Simulation summary

* amorphous HfO2 on amorphous InGa3Zn2O8, Ga atom (bonded to 5 O at 1.83 to 2.11 Å; 2.2 Å from the defect's centre; 2.5 Å into the amorphous InGa3Zn2O8 from the interface) at an O vacancy (charge +2; 2.5 Å into the amorphous InGa3Zn2O8 from the interface) in a stack: r²SCAN ΔSCF on HSE06 geometries (remark: atoms' shifts narrowly missed their lab check; one small model of the interface; includes a wider rearrangement of the stack) core-level Ga 2p binding-energy shift (relative to the same atom without the defect) 0.80 eV
* bare Ru(0001), band of the N-N stretch of NH2 bonded to N and Ru (mixed with the skeletal bend at Ru bonded to N and 9 Ru; one mode per cell) at the reacting site after the step N2H4 → NHNH2* + H* (N2H4 dissociates at a bond to H), 1.0 nm² cell: PBEsol (remark: such values missed their lab check in r2SCAN+rVV10; the product may have lower forms) harmonic wavenumber 917 cm-1
* reaction SiCl2SiCl3* → SiCl3* + SiCl2* on Si-terminated tetragonal MoSi2(112) precovered with 3.2 CH per nm², cell cross-section 1.24 nm^2: rev-vdW-DF2 (remark: this method missed its lab check on clean surfaces' barriers; the barrier may be too high, as the path starts above the reactants' lowest state; the surface itself rearranges) activation barrier from the adsorbed reactant 0.81 eV
* ScPtSi in Pnma, r2SCAN structure, axes b < a < c: LAK + Boltzmann transport with a constant mean free path (remark: the same calculation in r2SCAN missed its lab check; so anisotropic that a polycrystal's value can lie far from the mean) apparent carrier density from the size of the mean Hall coefficient at 295 K 1.98 ×10²² cm⁻³, Hall mobility at 295 K per nm of mean free path 1.75 cm²/(V s)
* FeSi-type ruthenium monosilicide, interstitial Mo atom, using elemental reference phases for the atomic chemical potentials: rev-vdW-DF2 with HSE06 band edges (remark: an unsure finite-size correction; a lower state may be missing; not checked against measurements) formation energy with Fermi level in mid gap 6.75 eV, most stable charge with Fermi level in mid gap 2 e
* bare WC(0001), ending in W, surface W atom (bonded to 3 C; level with the surface's top heavy atom; one of 12 alike): r²SCAN+rVV10 bond length W-C 2.16 Å
* amorphous indium-zinc oxide (1:3 In:Zn), O atom (bonded to 1 In and 3 Zn; to 1 In and 4 Zn without the defect; 2.43 Å from the defect) at an O vacancy (charge 0; the missing O was bonded to 2 In and 2 Zn; nearest metals Zn at 1.5 Å, In at 1.9 Å, In at 2.4 Å, Zn at 2.6 Å and Zn at 3.0 Å): r2SCAN (remark: such values missed their lab check; a learned potential made the glass; it may ionize in a larger cell; includes a lasting rearrangement of the glass) quadrupole coupling C_Q of ¹⁷O 1.94 MHz, field-gradient asymmetry η 0.72
* gaseous Ru(allyl)I(CO)3, name: (allyl)tricarbonyliodoruthenium: r²SCAN-D4//ωB97X-D3(BJ) (remark: not checked against measurements; probably a little low, as the bonds to iodine come out too short) vertical electron affinity 0.37 eV, anion vertical detachment energy (the anion is rearranged) 2.70 eV